Crystal & Space group & Case & Theory & Pair binding energy for $\mathrm{S_{Ge}}^{×}$ + $\mathrm{Sb_{Ge}}^{•}$ -> ($\mathrm{S_{Ge}}$–$\mathrm{Sb_{Ge}}$)$^{•}$ (positive = bound) [eV] \\
\hline
diamond-cubic Ge & Fd-3m & S on Ge's site next to Sb on Ge's site & r2SCAN meta-GGA & 0.84 \\